Computed values

- SrAl₂HfO₆ (R32, rhombohedral): GGA-PBE (remark: doubtful) hole mass (harmonic mean over directions) 1.984 m_e
- GaAlO₃ (R3m, rhombohedral), +2% (0001) biaxial strain, out-of-plane dimension fixed: PBE+D4 hole mass (harmonic mean over directions) 0.704 m_e, energy relative to the unstrained cell 12.57 meV/atom, mean in-plane stress, positive in tension 9.860 GPa
- NbNO (I4₁md, tetragonal), at 4 GPa: RPBE hole mass (harmonic mean over directions) 0.494 m_e
- demicheleite-(Cl) (bismuth sulfochloride): LDA hole mass (harmonic mean over directions) 0.778 m_e
- SnHfS₄ (P3m1, trigonal): GLLB-SC hole mass (harmonic mean over directions) 1.046 m_e
- Pb₂STe (C2/m, monoclinic): PW91 hole mass (harmonic mean over directions) 0.335 m_e
- Cd₄Zn₄S₇Se (P3m1, trigonal): GGA-PBE hole mass (harmonic mean over directions) 0.424 m_e
- PbTaSbO₆ (F4̄3m, cubic): LAK (remark: doubtful) hole mass (harmonic mean over directions) 1.624 m_e
- Cs₂Tl₂I₃Cl₃ (R3m, rhombohedral), +1% (0001) biaxial strain, out-of-plane dimension fixed: GGA-PBEsol hole mass (harmonic mean over directions) 0.684 m_e, energy relative to the unstrained cell 0.619 meV/atom, mean in-plane stress, positive in tension 0.354 GPa
- WMo₃Se₈ (P6̄m2, hexagonal): r2SCAN+rVV10 hole mass (harmonic mean over directions) 0.974 m_e
- barium disulfide (BaS₂) (C2/c, monoclinic), shear strain of +2.25% between the [100] and [010] directions: GGA-PBE (remark: doubtful) hole mass (harmonic mean over directions) 1.526 m_e
- CsCdBr3 (P63/mmc), +1% uniaxial strain along [0001]: GGA-PBE (remark: doubtful) hole mass (harmonic mean over directions) 0.951 m_e
- PbSrTi₂O₆ (I4̄2m, tetragonal), constrained to the PbSrSn₂O₆ lattice: revPBE (remark: doubtful) hole mass (harmonic mean over directions) 1.675 m_e
- LaHfNO2 (Pmma), at 9 GPa: r²SCAN hole mass (harmonic mean over directions) 0.619 m_e
- SnGe₂Si₂ (Cm, monoclinic): GLLB-SC hole mass (harmonic mean over directions) 0.118 m_e
- PZT 50/50 (Pb₂ZrTiO₆) (Amm2, orthorhombic), biaxially strained by -1.5% in the (001) plane: GGA-PBE (remark: doubtful) hole mass (harmonic mean over directions) 0.628 m_e